DFT results

compound  system  theory  remark  E_des of the etch product [eV]
fluorinated bixbyite In2O3(111) with 3.4 F/nm²  reaction InI3* → In vacancy + InI3(g) at a top In atom (originally bonded to 3 O and 3 F), 1.78 nm² cell  rev-vdW-DF2//r2SCAN+rVV10  not checked against measurements; a state may be metastable  4.07
β-ZrF4(100) carrying one extra ZrF4 formula unit  reaction Zr(dmae)2* + 2 F* → ZrF2(dmae)2(g) (dmae = 2-dimethylaminoethoxide) at the added Zr atom (originally bonded to 6 F), 1.54 nm² cell  HSE06-D3(BJ)//r2SCAN+rVV10  not checked against measurements  3.10
fluorinated monoclinic ZrO2(-111), with 18.0 F per nm²  reaction Zr(N2H4)2* + 4 F* → Zr vacancy + ZrF4(N2H4)2(g) at a top Zr atom (originally bonded to 6 F; already out on the surface, 6.4 Å from its lattice site), in a rebuilt form of the surface, 1.33 nm² cell  r2SCAN+rVV10  not checked against measurements; includes a rearrangement of the surface; the surface has many rebuilt forms, and lower ones may exist; the surface is metastable, as it has a lower form  3.85
α-AlF3(01-12) at its sixfold site  reaction Al(PMe3)2* + 3 F* → Al vacancy + AlF3(PMe3)2(g) at a top Al atom (originally bonded to 6 F), 1.92 nm² cell  ωB97M-V//r2SCAN+rVV10  not checked against measurements; a state may be metastable  4.40
F-terminated α-Al2O3(0001) (10.2 F/nm²)  reaction Al(CF3COO)3* → Al vacancy + Al(CF3COO)3(g) at a top Al atom (originally bonded to 3 F and 3 O), in a rebuilt form of the surface, 1.37 nm² cell  HSE06-D3(BJ)//r2SCAN+rVV10  not checked against measurements; a state may be metastable; the surface has many rebuilt forms, and lower ones may exist  5.64
LaCl3(10-10)  reaction La(dmae)3* → La vacancy + La(dmae)3(g) (dmae = 2-dimethylaminoethoxide) at a top La atom (originally bonded to 8 Cl), 1.96 nm² cell  RPBE//r2SCAN+rVV10  not checked against measurements  0.85
fivefold site of GaF3(01-12)  reaction Ga(tfac)3* → Ga vacancy + Ga(tfac)3(g) (tfac = trifluoroacetylacetonate) at a top Ga atom (originally bonded to 5 F), 2.01 nm² cell  ωB97M-V//r2SCAN+rVV10  not checked against measurements; a state may be metastable  3.00
β-ZrF4(-111) surface  reaction Zr(C2H5)3* + F* → Zr vacancy + ZrF(C2H5)3(g) at a top Zr atom (originally bonded to 6 F), 1.80 nm² cell  rev-vdW-DF2//r2SCAN+rVV10  not checked against measurements  1.25